| Compound | Symmetry | Case | Method | Density of states within about 0.4 eV of the Fermi level [states/eV per atom] | Spin polarisation near the Fermi level [%] | Largest spin moment on one atom [μB] |
|---|---|---|---|---|---|---|
| paramontroseite O$_2$V | - | - | GGA-PBEsol | 0.512 | 85.93 | 0.840 |
| CoFe$_4$Ge$_2$ | R-3m | neutral point defect V$_\text{Ge}$, 28 atoms per supercell | HSE | 0.302 | -25.95 | 3.154 |